We ran r2SCAN on monoclinic ZnCa5O6 (P2/m, #10) and found that its average of the 6 shortest interatomic distances from the Ca site is 2.376 Å.

When monoclinic Ca2Si2S3Te3 (C2/m, #12) is calculated with rev-vdW-DF2, the average of the 6 shortest interatomic distances from the Ca site is 2.972 Å.